First-principles data

Crystal, Theory, Remark, Migration barrier of the interstitial B [eV]
B in bcc W (lattice diffusion), PBEsol, the same calculation in r2SCAN missed its lab check, 1.60
B in bcc Mo (lattice diffusion), PBEsol, the same calculation in r2SCAN missed its lab check, 1.24